Calculated properties

- a-In–Ga–Zn–O with cation ratio In:Ga:Zn = 2:1:2, Zn atom (bonded to 4 O at 1.91 to 2.01 Å), quenched structure 6, no defects: r2SCAN with semicore states (remark: such values missed their lab check; a learned potential made the glass) quadrupole coupling C_Q of ⁶⁷Zn 22.7 MHz
- a-In–Ga–Zn–O with cation ratio In:Ga:Zn = 1:3:2, Zn atom (bonded to 4 O; 3.92 Å from the defect) (the lower in coupling of 2 such) at an O vacancy holding one H (charge +1; as H on metal; the missing O was bonded to 1 Ga and 3 Zn; nearest metals Zn at 1.9 Å, Zn at 1.9 Å, Ga at 2.4 Å, Zn at 3.0 Å and Ga at 3.4 Å): HSE06 on r2SCAN geometries (remark: such values missed their lab check; a learned potential made the glass; the sign means little, as η is near 1) quadrupole coupling C_Q of ⁶⁷Zn -20.5 MHz
- amorphous Ga-Zn oxide (Ga:Zn = 1:1), Zn atom (bonded to 4 O; 3.89 Å from the defect) at interstitial H (charge -1; as a hydroxyl; nearest metals Ga at 2.3 Å, Zn at 2.4 Å, Zn at 2.6 Å, Zn at 2.7 Å and Zn at 2.9 Å): HSE06 on r2SCAN geometries (remark: such values missed their lab check; a learned potential made the glass; metals trap two of the electrons) quadrupole coupling C_Q of ⁶⁷Zn 24.4 MHz
- amorphous Ga-Zn oxide (Ga:Zn = 1:5), Zn atom (bonded to 4 O at 1.96 to 2.02 Å), defect-free, quenched sample 7: LAK on r2SCAN geometries (remark: such values missed their lab check; a learned potential made the glass) quadrupole coupling C_Q of ⁶⁷Zn 29.0 MHz
- a-In–Ga–Zn–O with cation ratio In:Ga:Zn = 3:1:1, Zn atom (bonded to 4 O at 1.91 to 2.09 Å), quenched structure 8, no defects: r2SCAN with semicore states (remark: such values missed their lab check; a learned potential made the glass) quadrupole coupling C_Q of ⁶⁷Zn 30.8 MHz
- a-In–Ga–Zn–O with cation ratio In:Ga:Zn = 1:1:2, Zn atom (bonded to 5 O; 3.73 Å from the defect) at an O vacancy holding one H (charge -1; as H on metal; the missing O was bonded to 2 In and 2 Zn; nearest metals Zn at 1.7 Å, Zn at 2.0 Å, In at 2.1 Å, In at 2.1 Å and In at 3.1 Å): LAK on r2SCAN geometries (remark: such values missed their lab check; a learned potential made the glass; it may ionize in a larger cell; metals trap two of the electrons, and in HSE06 such forms are almost never as stable as charge +1) quadrupole coupling C_Q of ⁶⁷Zn 17.5 MHz
- non-crystalline In-Zn oxide of metal composition In:Zn = 1:2, Zn atom (neighbours O at 1.96, 1.98, 2.12 and 2.23 Å; H at 1.81 Å; nearest metal Zn at 2.68 Å; 1.81 Å from the defect) at an O vacancy with one H 4.2 Å away (charge -1; as H on metal; the missing O was bonded to 2 In and 2 Zn; the metals nearest to the vacant site are In at 1.6 Å, Zn at 2.0 Å, Zn at 2.5 Å, In at 3.1 Å and Zn at 3.3 Å): HSE06 on r2SCAN geometries (remark: such values missed their lab check; a learned potential made the glass; it may ionize in a larger cell; metals trap two of the electrons, and in HSE06 such forms are almost never as stable as charge +1) quadrupole coupling C_Q of ⁶⁷Zn -18.2 MHz, field-gradient asymmetry η 0.40
- a-In–Ga–Zn–O with cation ratio In:Ga:Zn = 10:1:1, Zn atom (bonded to 4 O; 3.41 Å from the defect) at an O vacancy (charge +2; the missing O was bonded to 4 In; nearest metals In at 2.1 Å, In at 2.2 Å, In at 2.5 Å, In at 2.6 Å and Zn at 3.4 Å): LAK on r2SCAN geometries (remark: such values missed their lab check; a learned potential made the glass) quadrupole coupling C_Q of ⁶⁷Zn 22.7 MHz
- amorphous Ga-Zn oxide (Ga:Zn = 2:1), Zn atom (bonded to 4 O; 2.51 Å from the defect) at interstitial H (charge +1; as a hydroxyl; nearest metals Ga at 2.3 Å, Zn at 2.5 Å, Zn at 2.5 Å, Ga at 2.9 Å and Ga at 3.1 Å): HSE06 on r2SCAN geometries (remark: such values missed their lab check; a learned potential made the glass) quadrupole coupling C_Q of ⁶⁷Zn 16.2 MHz
- non-crystalline Ga-Zn oxide of metal composition Ga:Zn = 1:2, Zn atom (bonded to 4 O at 1.91 to 2.06 Å), quenched structure 6, no defects: LAK on r2SCAN geometries (remark: such values missed their lab check; a learned potential made the glass) quadrupole coupling C_Q of ⁶⁷Zn 22.6 MHz
- amorphous In-Ga-Zn oxide (In:Ga:Zn = 1:3:6), Zn atom (bonded to 4 O at 1.91 to 2.01 Å), defect-free, quenched sample 7: LAK on r2SCAN geometries (remark: such values missed their lab check; a learned potential made the glass) quadrupole coupling C_Q of ⁶⁷Zn -15.5 MHz
- amorphous In-Zn oxide (In:Zn = 1:5), Zn atom (bonded to 5 O; to 4 O without the defect; 3.80 Å from the defect) at interstitial H (charge -1; as H on metal; nearest metals Zn at 1.6 Å, Zn at 1.7 Å, Zn at 2.4 Å, Zn at 2.5 Å and In at 3.1 Å): r2SCAN (remark: such values missed their lab check; a learned potential made the glass; usually not the lowest form at this charge) quadrupole coupling C_Q of ⁶⁷Zn -21.2 MHz, field-gradient asymmetry η 0.68
- non-crystalline In-Zn oxide of metal composition In:Zn = 1:1, Zn atom (bonded to 4 O; 2.29 Å from the defect) at an O vacancy (charge 0; the missing O was bonded to 2 In and 2 Zn; nearest metals Zn at 1.7 Å, In at 1.8 Å, In at 2.1 Å, Zn at 2.3 Å and Zn at 3.0 Å): LAK on r2SCAN geometries (remark: such values missed their lab check; a learned potential made the glass; the sign means little, as η is near 1) quadrupole coupling C_Q of ⁶⁷Zn 20.6 MHz
- non-crystalline In-Zn oxide of metal composition In:Zn = 1:3, Zn atom (bonded to 4 O; 2.87 Å from the defect) (the lower in coupling of 2 such) at an O vacancy (charge +2; the missing O was bonded to 2 In and 2 Zn; nearest metals In at 2.4 Å, In at 2.5 Å, Zn at 2.5 Å, Zn at 2.9 Å and Zn at 2.9 Å): LAK on r2SCAN geometries (remark: such values missed their lab check; a learned potential made the glass) quadrupole coupling C_Q of ⁶⁷Zn -14.8 MHz
- amorphous In-Zn oxide (In:Zn = 2:1), Zn atom (bonded to 4 O; 3.63 Å from the defect) at an O vacancy holding two H (charge 0; as two H on metals; the missing O was bonded to 4 In; nearest metals In at 1.7 Å, In at 2.4 Å, In at 2.4 Å, In at 2.8 Å and Zn at 3.7 Å): r2SCAN (remark: such values missed their lab check; a learned potential made the glass; includes a lasting rearrangement of the glass) quadrupole coupling C_Q of ⁶⁷Zn 29.4 MHz, field-gradient asymmetry η 0.18
- a-In–Ga–Zn–O with cation ratio In:Ga:Zn = 2:1:3, Zn atom (bonded to 4 O and 1 H; to 4 O without the defect; 1.86 Å from the defect) at interstitial H (charge -1; as H on metal; nearest metals Zn at 1.7 Å, Zn at 1.8 Å, Zn at 1.9 Å, Ga at 3.5 Å and In at 3.5 Å): r2SCAN (remark: such values missed their lab check; a learned potential made the glass; usually not the lowest form at this charge; includes a lasting rearrangement of the glass) quadrupole coupling C_Q of ⁶⁷Zn 22.5 MHz, field-gradient asymmetry η 0.44